Computed values

## ABC-type thermal ALD of Ir on Ir(111) (A = Ir(acac)3, B = O2, C = NH3), doses: 10 Pa for 2 s then 100 Pa for 10 s then 100 Pa for 10 s, with 5 s purges, acac: acetylacetonate
a mean-field microkinetic model on optB88-vdW//rev-vdW-DF2 (worse than guessing on published processes) results
remark: this model missed its lab check; the model has no sink for the precursor's carbon, so any that stays limits growth; self-limited growth, with solid C favoured
net number of Ir atoms deposited per unit area per cycle at 200 °C: 0.63 atoms/nm²

## thermal ALD of IrSi on Si-terminated IrSi(011) (axes b < a < c) from IrCp(CO)2, then Si2Cl6, then H2, doses: 10 Pa for 2 s then 100 Pa for 10 s then 100 Pa for 10 s, with 5 s purges
a mean-field microkinetic model on rev-vdW-DF2 (worse than guessing on published processes) results
remark: this model missed its lab check; growth from the precursor alone may be false; the precursor already loosens a ligand as it lands; the model has no sink for the precursor's carbon, so any that stays limits growth; self-limited growth, off the film's composition, with solid C favoured
net number of Ir atoms deposited per unit area per cycle at 300 °C: 3.1 atoms/nm²
net number of Si atoms deposited per unit area per cycle at 300 °C: 0.45 atoms/nm²